DFT results

At the r2SCAN on r2SCAN+rVV10 geometries level, a surface Y atom (bonded to 5 O; 1.1 Å below the surface's top heavy atom; one of 3 alike) of surface-fluorinated bixbyite Y2O3(111) (3.1 F_br/nm²) shows a ground-state partial charge on Y from Bader analysis of 2.18 e and a Bader charge of Y with the core hole (hole charge included) of 2.48 e.